Calculated properties

Pd4PtBi (space group C2/m, No. 12) by DFT-r2SCAN => formation energy from the elements -0.17 eV per atom
Ba3Ru2TaO9 (space group P6_3/mmc, No. 194) by DFT-r2SCAN => formation energy from the elements -2.53 eV per atom